{"compound": "gaseous La(NMe2)2(OH)", "system": "name: bis(dimethylamido)(hydroxo)lanthanum", "method": "ωB97X-D3(BJ)", "shortest La–N bond length (central atom to ligand) [angstrom]": 2.300, "maximum centre-to-ligand La–N distance [angstrom]": 2.312, "La–O distance [angstrom]": 2.203, "∠N–La–N [°]": 119, "θ(N–La–O) [°]": 120}